Computed values

Formula	Space group	Case	Theory	Remark	Result
ruthenium	P63/mmc	freestanding 0.41-nm-thick (11-20)-oriented thin film, 3-layer slab	r²SCAN	this method missed its lab check on elements' work functions; magnetic here, unlike the bulk, perhaps spuriously	electron work function 4.50 eV
adlayer of RuCp on Al-terminated RuAl(100)	-	1.61 nm² surface supercell	rev-vdW-DF2	a forced packing, past saturation; the program warned about an electronic state	WF at 5.6 per nm² 4.21 eV; layer-averaged Bader charge of the adsorbates at a surface density of 5.6 nm⁻² -1.21 e
clean Mo(110)	-	full inhibitor layer of 1-octanethiol (bound by OctSH → C8H17S* + ½ H2), lateral cell area 1.54 nm², 5.9 molecules per square nanometre	r2SCAN+rVV10	-	E_vac − EF 2.61 eV
rhodium	Fm-3m	freestanding 1.32-nm-thick (111)-oriented thin film, 6-layer slab	PBEsol on rescaled r2SCAN geometries	this method missed its lab check on elements' work functions	electron work function 5.29 eV
Br adsorbed on clean Cu(111), coverage 18.2 nm⁻²	-	surface unit cell of 0.66 nm²	rev-vdW-DF2//r2SCAN+rVV10	a rebuilt layer, which a real surface needn't reach; r2SCAN+rVV10 missed its lab check on level shifts	φ 6.00 eV; modification-induced work function change, ΔΦ 0.94 eV
iridium	Fm-3m	freestanding 1.11-nm-thick (111)-oriented thin film, slab of 5 atomic layers, ordered O adlayer (7.8 atoms/nm²) on the top surface	r²SCAN	this method missed its lab check on elements' work functions	average work function of the top and bottom surfaces 5.81 eV
nickel monoaluminide	Pm-3m	freestanding 3.04-nm-thick (110)-oriented thin film, 15-layer slab	RPBE on rescaled r2SCAN geometries	this method missed its lab check on elements' work functions	electron work function 4.65 eV
tungsten	Im-3m	freestanding [111]-oriented nanowire, 0.47 nm in diameter,, 3 atoms per unit cell	RPBE on rescaled r2SCAN geometries	this method missed its lab check on elements' work functions	electron work function 4.15 eV
Si adlayer on the Ni(111) surface	-	0.85 nm² surface supercell	rev-vdW-DF2	lies above a mixture of thinner and denser layers in rev-vdW-DF2	WF at 4.7 per nm² 5.06 eV; layer-averaged Bader charge of the adsorbates at a surface density of 4.7 nm⁻² 0.34 e; WF at 7.1 per nm² 5.03 eV; layer-averaged Bader charge of the adsorbates at a surface density of 7.1 nm⁻² 0.32 e; WF at 9.4 per nm² 4.91 eV; layer-averaged Bader charge of the adsorbates at a surface density of 9.4 nm⁻² 0.26 e
P adatom overlayer on Si-terminated MoSi2(112) (tetragonal phase)	-	1.24 nm² surface supercell	rev-vdW-DF2	the surface itself rearranges; may be far too high, as forms that rebuild the surface were set aside	WF at 14.5 per nm² 5.46 eV; layer-averaged Bader charge of the adsorbates at a surface density of 14.5 nm⁻² -0.41 e
aluminum	Fm-3m	freestanding [111]-oriented nanowire, 0.75 nm in diameter,, 19 atoms per unit cell	RPBE on rescaled r2SCAN geometries	this method missed its lab check on elements' work functions	electron work function 4.09 eV
pseudomorphic Os film on Cu(100)	-	film thickness of 2 monolayers	r2SCAN+rVV10	-	E_vac − EF 5.45 eV; min. distance, first deposited layer to substrate copper atoms 2.67 Å; q_Bader per atom (first layer) -0.01 e; magnitude of the topmost atomic layer's Hirshfeld magnetic moment per atom (spin only) 0.00 μB; top-layer εd relative to EF -1.93 eV
O-covered NiSi2(111) surface with Si termination (atomic O adlayer)	-	1.15 nm² surface supercell	rev-vdW-DF2	the surface itself rearranges; lies above a mixture of thinner and denser layers in rev-vdW-DF2	WF at 5.2 per nm² 5.78 eV; layer-averaged Bader charge of the adsorbates at a surface density of 5.2 nm⁻² -1.42 e; WF at 7.8 per nm² 5.96 eV; layer-averaged Bader charge of the adsorbates at a surface density of 7.8 nm⁻² -1.46 e
adsorbate layer of NO on Mo5Si3(110) with Si termination	-	1.01 nm² surface supercell	rev-vdW-DF2	-	WF at 6.0 per nm² 6.45 eV; layer-averaged Bader charge of the adsorbates at a surface density of 6.0 nm⁻² -1.22 e
adlayer of atomic Si on Si-terminated C49-TiSi2(021) (axes a < c < b)	-	1.36 nm² surface supercell	rev-vdW-DF2	-	WF at 0.7 per nm² 4.96 eV; layer-averaged Bader charge of the adsorbates at a surface density of 0.7 nm⁻² 0.03 e; WF at 3.7 per nm² 5.04 eV; layer-averaged Bader charge of the adsorbates at a surface density of 3.7 nm⁻² 0.01 e; WF at 13.3 per nm² 4.96 eV; layer-averaged Bader charge of the adsorbates at a surface density of 13.3 nm⁻² -0.07 e
pseudomorphic Fe overlayer on fcc Co(110)	-	film thickness of 2 monolayers	r2SCAN+rVV10	-	E_vac − EF 3.86 eV; min. distance, first deposited layer to substrate cobalt atoms 2.53 Å; q_Bader per atom (first layer) 0.05 e; magnitude of the topmost atomic layer's Hirshfeld magnetic moment per atom (spin only) 3.20 μB; top-layer εd relative to EF -1.50 eV
platinum silicide	Pnma	freestanding 0.56-nm-thick (100)-oriented thin film, 8 atomic planes, both surfaces ending in Si 0.96 Å above the adjacent Pt plane as cut	r²SCAN	this method missed its lab check on elements' work functions	electron work function 5.18 eV
an adlayer of CH3C on Pt(111)	-	1.29 nm² cell	rev-vdW-DF2	-	WF at 6.2 per nm² 3.62 eV; layer-averaged Bader charge of the adsorbates at a surface density of 6.2 nm⁻² -0.11 e; WF at 7.8 per nm² 3.35 eV; layer-averaged Bader charge of the adsorbates at a surface density of 7.8 nm⁻² -0.14 e; WF at 8.6 per nm² 3.29 eV; layer-averaged Bader charge of the adsorbates at a surface density of 8.6 nm⁻² -0.15 e
pseudomorphic Ru on bare θ-TaN(0001), ending in Ta	-	1 monolayer	r2SCAN+rVV10	the slab's magnetism may be an artefact	E_vac − EF 4.26 eV; min. distance, first deposited layer to substrate tantalum atoms 2.62 Å; q_Bader per atom (first layer) -0.58 e; magnitude of the topmost atomic layer's Hirshfeld magnetic moment per atom (spin only) 0.00 μB; top-layer εd relative to EF -0.87 eV